Calculated properties

## NaRhSe2 (space group R-3m), on the lattice of NaRhS2
DFT-r2SCAN results
remark: without LO-TO splitting
highest-frequency Γ mode without LO–TO splitting: 275 1/cm

## Zr3N2O3 (space group #63)
PET-OMAD-S (machine-learned potential) results
volume: 14.1 Å³/atom

## Ti2VWN2 (space group #99)
DFT-PBEsol results
remark: without LO-TO splitting
highest-frequency Γ mode without LO–TO splitting: 566 1/cm

## In4N2PAs (space group I-4), +1.5% biaxial strain in the (001) plane
DFT-r2SCAN results
remark: without LO-TO splitting
highest-frequency Γ mode without LO–TO splitting: 498 1/cm

## Ba3Al2MoO9 (space group P-3m1)
r2SCAN+D3(BJ)-ATM results
maximum phonon frequency at Γ (simulation cell): 751.7 1/cm

## Sr2YBiO6 (space group #12)
AM05 results
remark: doubtful
hole eff. mass (directional harmonic avg.): 1.689 m0

## LaScIn4 (space group P6/mmm)
DFT-HSE06 results
remark: doubtful
N(E) within ~0.2 eV of E_F: 0.358 states/eV per atom

## Sc2AgAl (space group #123)
DFT-PBEsol results
minimum optical phonon frequency ω_min at the Γ point (imaginary modes negative): 118.0 1/cm